We ran PET-OMat-S (machine-learned potential) on InGaAlN3 in P3m1, trigonal and found that its bulk modulus is 153 GPa.